Calculated properties

Within ωB97M-V/SMD//B3LYP-D4, the water-only wet etch step on an oxidized Ta nitride surface (cluster TaO(OH)2-NHTaO(OH)2, Ta-N bond hydrolyzed) (3 extra explicit H2O, pure water, hydrolysis reaction) (remark: this method missed its lab check; the metal has fewer neighbors than in many solids, so may react far more easily than its film; the metal may hold too few waters; ωB97M-V's barriers on metals are below measured ones; forms with a further bridge, which can be much lower, were left out) is found to have a Gibbs energy barrier at 25 °C (largest rise from the reactants or any minimum reached first) of 43.8 kJ/mol and a log10 of the Eyring rate per bond in s⁻¹ (25 °C, in pure water) of 5.1.
the Si–C bond-breaking reaction of SiF3-CH(SiH3)2 (a cluster modeling SiC or SiCO) with OH⁻ in water (extra explicit waters: 3, etchant: 1 M, mechanism: associative) was studied in PBE0-D3(BJ)/SMD//B3LYP-D4 (remark: this method missed its lab check; the change with temperature is unreliable), where its log10 of the Eyring rate per bond in s⁻¹ (80 °C, 1 mol/L of etchant) equals -5.1.
electron-impact ion-pair formation from gas-phase SiClBr3 giving SiBr3⁺ and Cl⁻ was studied in PBE0-D3(BJ)//ωB97X-D3(BJ) (remark: not checked against measurements), where its thermochemical threshold energy at 0 K equals 8.54 eV.
The reaction N-H* + HfCp(NMe2)3 → N-Hf(C5H5)(NMe2)2* + HNMe2 (HfCp(NMe2)3 = (cyclopentadienyl)tris(dimethylamido)hafnium) on amorphous Si3N4 with 4.3 F and 4.3 NH per nm² (1.16 nm² cell, gas at 10 Pa) was studied in transition-state theory on optB88-vdW//r2SCAN+rVV10 (remark: not checked against measurements; its edge-sharing tetrahedra may be unusually reactive; one patch of a glass that a learned potential made; other bonds change too; the slab has a lower form), where its Arrhenius activation energy of desorption of the gaseous product (250 °C) equals 0.72 eV and its log10 of the rate constant of desorption of the gaseous product in s⁻¹ (250 °C) equals 12.8.
Within HSE06 (relaxed in HSE06), an interstitial N2 molecule in amorphous In-Ga-Zn oxide (In:Ga:Zn = 2:2:1) (at a site beside a void where it rests at charge 0 as an N2 molecule, with N bonded to no metal, and N bonded to no metal, Fermi level at the conduction band minimum, against N2 gas) (remark: a learned potential made the glass; not checked against measurements; without dispersion; one site in one model) is found to have a formation energy (charge 0) of 1.53 eV.
HfCl4 adsorbed on a full inhibitor layer of (dimethylamino)trimethylsilane (bound by SiMe3(NMe2) + H* → SiC3H9* + C2H7N; 2.5 per nm²) on a-Si2N2O (NH2: 1.7 nm⁻², OH: 3.4 nm⁻², NH: 3.4 nm⁻²) (1.18 nm² supercell) was studied in r2SCAN+rVV10 (remark: not checked against measurements; one patch of a glass that a learned potential made; the slab has a lower form), where its molecular adsorption energy (negative if bound) equals -0.54 eV.
the reaction Al(CH3)Br2* → AlBr2* + CH3* on Al-terminated γ-TiAl(110) was studied in RPBE//rev-vdW-DF2 (remark: this method puts whole depositions too far uphill), where its reaction energy (each species adsorbed separately) equals 0.16 eV.
Within hybrid DFT (HSE06), a Cu-on-Zr substitution (CuZr) in monoclinic ZrO2 [P21/c, monoclinic] (charge 0, spin 1/2, about C1 symmetry, nucleus: Zr with 7 O at 2.08 to 2.18 Å, 2.08 Å from the atom with the most spin) (remark: not checked against measurements) is found to have a quadrupole coupling eQVzz/h of ⁹¹Zr of -40.7 MHz and a field-gradient asymmetry η of 0.15.